{"formula": "Pt(111)/AgGaTe₂(101) Schottky contact", "xc": "r2SCAN+rVV10 with HSE06 band edges", "remark": "this method failed a lab check: a barrier's change between two metals on one substrate", "electron barrier [eV]": 0.692, "hole barrier [eV]": 0.366}